- Au$_{2}$As$_{2}$SeS in Pc, monoclinic: TM (remark: doubtful: it includes the strain energy of another functional's geometry) energy of formation -0.03 eV/atom
- Li$_{3}$Cu$_{2}$Au$_{4}$ in C2/m, monoclinic: DFT-PBEsol energy of formation -0.31 eV/atom
- CdAgRbS$_{2}$ in P2/c, monoclinic: PET-OMAD-S (machine-learned potential) energy of formation -0.66 eV/atom
- MgHg4Se2Te3 in I-4m2: DFT (LDA) energy of formation -0.28 eV/atom
- PdNiSrSi in P-6m2, hexagonal: RPA@r2SCAN energy of formation -0.55 eV/atom
- W2Fe3Sb in P63/mmc: DFT-r2SCAN (remark: doubtful) energy of formation 0.25 eV/atom
- CoAu2CuIn2 in P3m1: DFT (LDA) (remark: doubtful: it includes the strain energy of another functional's geometry) energy of formation 0.05 eV/atom
- AlPt$_{7}$ in Fm-3m, cubic: MACE-MPA-0 (machine-learned potential) energy of formation -0.36 eV/atom
- Sn4SbAs2 in P1: PET-OMat-S (machine-learned potential) (remark: doubtful: it relaxed to a cell whose proportions differ from the given one's by over 8%) energy of formation 0.00 eV/atom
- SnSi4Ge4C in Cm: DFT-r2SCAN energy of formation 0.20 eV/atom
- Ag5Pt4Ni in Pmmm: DFT-HSE06 (remark: doubtful: it includes the strain energy of another functional's geometry) energy of formation 0.03 eV/atom
- bismuth diselenide in R-3m, rhombohedral: PET-OMAD-S (machine-learned potential) (remark: doubtful: it includes the strain energy of another functional's geometry) energy of formation -0.17 eV/atom
- Rh$_{5}$Pd$_{3}$W in Imm2, orthorhombic: r2SCAN+rVV10 (remark: doubtful: it includes the strain energy of another functional's geometry) energy of formation -0.08 eV/atom
- CoIr$_{4}$Ru$_{3}$ in Amm2, orthorhombic: DFT (LDA) (remark: doubtful: it includes the strain energy of another functional's geometry) energy of formation 0.02 eV/atom
- MgSiB$_{4}$ in P6/mmm, hexagonal: DFT-HSE06 (remark: doubtful: it includes the strain energy of another functional's geometry) energy of formation 0.20 eV/atom
- Al$_{4}$Ga$_{4}$TeSe$_{7}$ in P3m1, trigonal: PET-MAD-S 1.6+D3(BJ) (machine-learned potential) energy of formation -0.71 eV/atom